DFT results

When MoF3 (R-3c) is calculated with DFT-HSE06, the net moment is 0.00 μB/atom. We ran DFT-r2SCAN on YCo2GaC (Cmcm) and found that its net moment is 0.00 μB/atom. We ran DFT-r2SCAN on Ti5Ge4 (Pnma) and found that its net moment is 0.00 μB/atom. We ran DFT-r2SCAN on Ti4H5 (P-42m) and found that its net moment is 0.00 μB/atom. When perovskite CrPuO3 is calculated with r2SCAN+U (remark: the magnetic order is undecided), the net moment is 1.00 μB/atom. When layered LiCrO2 is calculated with DFT-HSE06, the net moment is 0.00 μB/atom. When Ca2CoSi2O7 (P-421m) is calculated with r2SCAN+U, the net moment is 0.00 μB/atom. When Ag2TiO3 (C2/c) is calculated with r2SCAN+rVV10, the net moment is 0.00 μB/atom. We ran r2SCAN+U on La3FeO6 (Cmc21) and found that its net moment is 0.50 μB/atom. When Fe2Co3Al (P-3m1) is calculated with DFT-PBEsol, the net moment is 1.61 μB/atom. When CoRu3 (P63/mmc) is calculated with DFT-r2SCAN, the net moment is 0.00 μB/atom. We ran r2SCAN+rVV10 on Cd3BeTe4 (P-43m) and found that its net moment is 0.00 μB/atom. We ran DFT-r2SCAN on Fe7Ni5 (Cmmm) and found that its net moment is 1.99 μB/atom. We ran DFT-r2SCAN on HfZn3Ga3 (P4/mmm) and found that its net moment is 0.00 μB/atom. When Tl2BiSbTe4 (P2/m) is calculated with r2SCAN+rVV10, the net moment is 0.00 μB/atom. When Ag2CdSnTe3S (P1) is calculated with DFT-r2SCAN, the net moment is 0.00 μB/atom.